Computed values

When a Pt_Mg center in periclase (MgO) (net magnetization 0 μB (q = +2), 1 μB (q = +1)) is calculated with HISS (remark: the carrier changes its orbital on the way; from an extrapolated curve; such barriers missed their lab check, and real ones can be far lower), the classical activation energy for electron capture at charge +2, from the CC diagram is 1.07 eV.
When an Ir_Al center in wurtzite AlN (net magnetization 0 μB (q = +2), 1 μB (q = +1)) is calculated with HSE (remark: such barriers missed their lab check, and real ones can be far lower), the classical hole trapping barrier from configuration-coordinate potential energy curves, defect charge +1 before capture is 0.27 eV and the Marcus-theory energy barrier to hole capture, initial charge +1 is 0.23 eV.